DFT results

formula & symmetry & system & method & remark & result \\
\hline
fluorite-type PtSn2 & Fm-3m & - & HISS & - & electronic density of states near the Fermi level (within about 0.4 eV) 0.266 states/eV per atom \\
intermetallic Ta$_4$NbMo & Amm2, No. 38 & - & PET-OMAD-S (machine-learned potential) & - & V/N 17.2 Å³ per atom \\
Se1 Sn4 Te3 & Cmmm, No. 65 & arsenic incorporated on the selenium sublattice, 1 in 4 & r2SCAN & doubtful & energy of substitution 0.88 eV \\
MgTiZn2 & - & (110) film, about 9 Å thick, with Cd for the outermost Mg & PBEsol & - & electronic density of states near the Fermi level (within about 0.2 eV) 0.709 states/eV per atom \\
BaZrSn$_2$O$_7$ (barium zirconium tin oxide) & C2, No. 5 & - & PBEsol & - & V/N 16.0 Å³ per atom \\
Ca2Pd4Ga3Sn & P-4m2 & - & HSE06 & - & electronic density of states near the Fermi level (within about 0.4 eV) 0.387 states/eV per atom \\
Ba2H2BrCl3 & Pm & - & HSE06 & - & calculated bandgap energy 6.29 eV \\
intermetallic BaCa$_2$Sn & Cmcm, No. 63 & - & PET-OMat-S (machine-learned potential) & - & V/N 40.3 Å³ per atom \\
S2 Sb1 & - & bismuth incorporated on the sulfur sublattice (next to 1 Sb) in a sheet, 1 in 20 & HSE06 & - & thickness excluding van der Waals radii 2.915 angstrom; mean dopant–nearest-neighbour distance 2.926 angstrom \\
LaRhGe (lanthanum rhodium germanide) & P6$_3$/mmc, No. 194 & (11-20) facet, 6.4 Å film & r2SCAN+SOC & - & workfunction 3.40 eV \\
CoNi$_4$Si$_{10}$ (cobalt nickel silicide) & I4/m, No. 87 & (1 0 0) facet, 8.5 Å film & vdW-DF-C09 & - & electronic density of states near the Fermi level (within about 0.2 eV) 0.341 states/eV per atom \\
MoRuGe (molybdenum ruthenium germanide) & P-6m2, No. 187 & (11-20) facet, 8.4 Å film & HSEsol+SOC & - & workfunction 4.65 eV \\
intermetallic Ti$_2$Ga$_5$(1 0 0) slab & P4/mbm, No. 127 & 18.1 Å film & PBEsol+D3(BJ)+SOC & - & calculated bandgap energy 0.00 eV \\
AgNCO & R3m & neutral N vacancy, 32-atom cell & r2SCAN & - & average outward movement of the atoms coordinating the defect site -0.780 angstrom; largest atomic shift in the host crystal 0.780 angstrom \\
intermetallic Mg$_4$Zn$_3$ & R-3, No. 148 & silver incorporated on the magnesium sublattice (next to 8 Mg and 6 Zn), 1 in 16 & HSE06 & - & electronic density of states near the Fermi level (within about 0.4 eV) 0.262 states/eV per atom \\
hafnium germanate (HfGeO$_4$) & P2$_1$2$_1$2, No. 18 & (0 1 0) facet, 10.0 Å film & MS0 & - & E$_{vac}$ − E$_{CBM}$ 3.22 eV \\